DFT results

With HISS, we obtain for a (0001) slab of TiZn3 (ca. 8 Å thick, outermost zinc exchanged for platinum) a calculated band gap of 0.00 eV. Calculations on a two-dimensional (2D) nanosheet of W2MoS4Te2 [Cm] (number of layers: 2) with HSE12s yield a calculated band gap of 0.80 eV. Calculations on Hf2Nb2CN2 [Imm2] with DFT-HSE06 yield a calculated band gap of 0.00 eV. Calculations on the CoAgCu (0 0 1) surface [C2/m] (13.5 Å thick layer) with DFT-HSE06 yield a calculated band gap of 0.00 eV. Calculations on the ScHfSn (1 0 0) surface [P4/nmm] (8.4 Å thick layer) with DFT-HSE06 yield a calculated band gap of 0.00 eV. Calculations on the zirconium monosulfide (1 0 0) surface [P4/nmm] (12.5 Å thick layer) with HSE03 yield a calculated band gap of 0.00 eV. When bulk ZrS (NaCl type, Fm-3m) is measured, the band gap is 0 eV (a metal, no gap). With rev-vdW-DF2, we obtain for H4MnO2Cl2 [C2/m] (remark: not the ground state) a calculated band gap of 1.53 eV. Calculations on NaAuCo2O4 [C2/m] with DFT-r2SCAN (remark: doubtful) yield a calculated band gap of 1.02 eV. With TASK, we obtain for the Ge2STe (1 0 0) surface [P21/m] (17.3 Å thick layer) (remark: doubtful: the cells may differ in a second way, such as a distortion that only some of them made, so their differences needn't come from the stated change) a calculated band gap of 1.31 eV. With DFT (LDA), we obtain for the Sn5SSe4 (1 0 0) surface [I4/mmm] (6.3 Å thick layer) a calculated band gap of 0.00 eV. With SCAN, we obtain for Ge3NO4F3 [R3] a calculated band gap of 2.01 eV. Calculations on InAl2As3 [Pmn21] with r2SCAN+rVV10 yield a calculated band gap of 1.34 eV. Calculations on the (100) surface of YCo2BGe [I4mm] (3.7 Å film) with HSE12 yield a calculated band gap of 0.00 eV. With r2SCAN+rVV10, we obtain for the manganese(II) diarsenate (1 1 0) surface [C2/m] (10.4 Å thick layer) (remark: not the ground state) a calculated band gap of 1.49 eV. Calculations on the Ca2Pd3Sb (10-10) surface [P63/mmc] (9.7 Å thick layer) with DFT-r2SCAN yield a calculated band gap of 0.00 eV. Calculations on the (110) surface of Ta3Ag2 [I4/mmm] (7.1 Å film) with HISS yield a calculated band gap of 0.00 eV. With DFT-HSE06, we obtain for a (110) film of Pd8ZnIn2 (about 12 Å thick (on the ordered crystal's own axes), with Tl for the outermost In) a calculated band gap of 0.00 eV. Calculations on YScTaNbO8 [P2] with DFT-PBEsol yield a calculated band gap of 3.66 eV. Calculations on the (110) surface of Y3Ru2Zn [P4/mmm] (4.8 Å film) with HSEsol yield a calculated band gap of 0.00 eV. With HSEsol, we obtain for the Ga5NPAs3 (0 1 0) surface [Cm] (7.6 Å thick layer) a calculated band gap of 2.06 eV. With HISS, we obtain for the GaAl2AsSb2 (1 0 0) surface [I-4m2] (6.4 Å thick layer) a calculated band gap of 0.66 eV. Calculations on the CsSnSbBr6 (11-20) surface [P312] (7.4 Å thick layer) with N12-SX yield a calculated band gap of 3.71 eV. Calculations on the RuBiO4 (0 0 1) surface [P21/c] (3.7 Å thick layer) with DFT-HSE06 yield a calculated band gap of 0.00 eV. With HSEsol, we obtain for the ZrTi3Ge2 (1 0 0) surface [I4mm] (3.7 Å thick layer) a calculated band gap of 0.00 eV.